Calculated properties

melilite-type ZnBa₂Ge₂OS₆, at a temperature of 600 K by r2SCAN meta-GGA => frequency ω at which the normalized cumulative κL of 100 nm grains reaches 50% 37 cm-1, frequency ω at which the normalized cumulative κL of 100 nm grains reaches 90% 98 cm-1
rhombohedral In₃O₃N [R-3m] by r2SCAN meta-GGA => maximum polar LO phonon wavenumber 708 cm-1
monoclinic FeZr₃ [C2/m] by r2SCAN meta-GGA => vibrational free energy at 50 K 25 meV atom⁻¹, vibrational free energy at 100 K 21 meV atom⁻¹, vibrational free energy at 200 K -1 meV atom⁻¹, vibrational free energy at 298 K -34 meV atom⁻¹, vibrational free energy at 600 K -179 meV atom⁻¹, vibrational free energy at 1000 K -431 meV atom⁻¹
monoclinic RuAsTe [P2₁/c] by r2SCAN meta-GGA (remark: without LO-TO splitting) => ω_max(Γ) 264 cm-1
monoclinic MoMg₃N₄ [C2/m], CB electrons by HSE06+SOC => maximum S²σ/τ at 300 K 7.2 ×10¹⁰ W/(m K² s), maximum S²σ/τ at 600 K 20 ×10¹⁰ W/(m K² s), maximum S²σ/τ at 900 K 28 ×10¹⁰ W/(m K² s)
alpha-BeSO₄ by r2SCAN meta-GGA => phonon frequency ω of the mode with the highest Raman intensity 1075 cm-1, integrated intensity of the strongest Raman line as a percentage of the total 48, absolute Raman scattering efficiency of the strongest line 62 ×10⁻⁹ per cm per sr, Raman efficiency summed over all modes 130 ×10⁻⁹ per cm per sr, orientationally averaged clamped-ion permittivity 2.34
orthorhombic KNOF₂ [Pnma], CB electrons by r2SCAN+SOC (remark: The electrons are so heavy that they may hop rather than move in bands, which the calculation assumes) => thermopower at 300 K for a doping level of 1e+18 cm⁻³ -747 μV/K, thermopower at 300 K for a doping level of 1e+19 cm⁻³ -549 μV/K, thermopower at 300 K for a doping level of 1e+20 cm⁻³ -352 μV/K, thermopower at 300 K for a doping level of 1e+21 cm⁻³ -162 μV/K
trigonal Cu₂HfP₂ [P-3m1], CB electrons by r2SCAN+SOC (remark: The undoped crystal's own electrons and holes change the coefficient by 10 μV/K or more up to 10²¹ per cm³ at 300 K, up to 10²¹ at 600 K and up to 10²¹ at 900 K, and the second set's often at heavier doping and lower temperature too. Those values hang on the overlap, and on giving electrons and holes the same relaxation time. r2SCAN can close a real gap) => thermopower at 300 K for a doping level of 1e+18 cm⁻³ -3 μV/K, thermopower at 300 K for a doping level of 1e+19 cm⁻³ -3 μV/K, thermopower at 300 K for a doping level of 1e+20 cm⁻³ -3 μV/K, thermopower at 300 K for a doping level of 1e+21 cm⁻³ -5 μV/K
Li2UMo2O10 [P-1] by r2SCAN meta-GGA => highest phonon frequency ω_max 965 cm-1, highest Γ-point LO phonon wavenumber 955 cm-1, phonon band centre 370 cm-1, first-moment Debye temperature 710 K, width of the largest phonon bandgap 266 cm-1, phonon zero-point energy EZP 68.8 meV atom⁻¹
hexagonal ZnSrOS [P6₃mc] by r2SCAN meta-GGA (remark: signs depend on the cell's orientation) => lattice contribution to the linear electro-optic coefficient r33 1.92 pm/V, lattice contribution to the linear electro-optic coefficient r13 0.27 pm/V, lattice contribution to the linear electro-optic coefficient r51 0.11 pm/V
V3GeC [Cmcm] by r2SCAN meta-GGA => a-axis resistivity at 300 K 86 uOhm cm, b-axis resistivity at 300 K 69 uOhm cm, electrical resistivity along the c axis at 300 K 31 uOhm cm
trigonal MgBaO₂ [P3₁21], hole-type charge carriers by HSE06+SOC (remark: The holes are so heavy that they may hop rather than move in bands, which the calculation assumes) => thermopower at 900 K for a doping level of 1e+18 cm⁻³ 866 μV/K, thermopower at 900 K for a doping level of 1e+19 cm⁻³ 668 μV/K, thermopower at 900 K for a doping level of 1e+20 cm⁻³ 470 μV/K, thermopower at 900 K for a doping level of 1e+21 cm⁻³ 272 μV/K
LaScS3 [Pnma], at 300 K by r2SCAN meta-GGA => single-grain lattice thermal conductivity κl (a axis, 100 nm grain) 1.9 W/(m K), phonon thermal conductivity in the b direction inside one 100 nm grain 1.9 W/(m K), lattice thermal conductivity κL of an individual 100 nm crystallite along the c axis 1.5 W/(m K)
BaLaAgS3 [Pnma] by r2SCAN+rVV10 => one-dimensional rms displacement of Ag atoms at 298 K 0.115 angstrom, one-dimensional rms displacement of Ba atoms at 298 K 0.112 angstrom, one-dimensional rms displacement of La atoms at 298 K 0.089 angstrom, one-dimensional rms displacement of S atoms at 298 K 0.099 angstrom
tetragonal Sn₃PtBa [I4mm] by PBEsol+SOC => a-axis resistivity at 300 K 21 uOhm cm, electrical resistivity along the c axis at 300 K 28 uOhm cm
Mg2FeH6 [Fm-3m] by r2SCAN meta-GGA => one-dimensional rms displacement of Mg atoms at 298 K 0.090 angstrom, one-dimensional rms displacement of Fe atoms at 298 K 0.063 angstrom, one-dimensional rms displacement of H atoms at 298 K 0.160 angstrom
monoclinic SnCrSe₃ [P2₁/m], at a temperature of 300 K by r2SCAN+rVV10 => median MFP of heat-carrying phonons 60 nm, median group velocity vg of the heat carriers 2.1 km s⁻¹, median phonon lifetime (heat-carrying modes) 22 ps
rhombohedral Cd₂BiSbO₆ [R3] by r2SCAN meta-GGA (remark: without LO-TO splitting) => ω_max(Γ) 659 cm-1
NaCu3F7 [C2/c] by r2SCAN meta-GGA => average vibrational frequency of the sodium atoms 158 cm-1, average vibrational frequency of the copper atoms 216 cm-1, average vibrational frequency of the fluorine atoms 290 cm-1
Zn2(BO3)(OH) [P21] by r2SCAN meta-GGA => atomic volume 12 A^3/atom
GeS2 [Ibam], at 300 K by r2SCAN+rVV10 => median heat-carrier speed in the most thermally conductive direction 5.6 km s⁻¹, median phonon lifetime (heat-carrying modes, κ_max direction) 4.6 ps
cubic BiAuSrBa [F-43m] by r2SCAN+rVV10 => average vibrational frequency of the barium atoms 82 cm-1, average vibrational frequency of the strontium atoms 89 cm-1, average vibrational frequency of the gold atoms 32 cm-1, average vibrational frequency of the bismuth atoms 68 cm-1
Cu2CdSiTeS3 [Cm] by r2SCAN meta-GGA => vibrational free energy at 50 K 36 meV atom⁻¹, vibrational free energy at 100 K 32 meV atom⁻¹, vibrational free energy at 200 K 12 meV atom⁻¹, vibrational free energy at 298 K -17 meV atom⁻¹, vibrational free energy at 600 K -150 meV atom⁻¹, vibrational free energy at 1000 K -384 meV atom⁻¹
LaPO4 [Cmcm], at 300 K by r2SCAN meta-GGA => frequency ω at which the normalized cumulative κL of 100 nm grains reaches 50% 81 cm-1, frequency ω at which the normalized cumulative κL of 100 nm grains reaches 90% 183 cm-1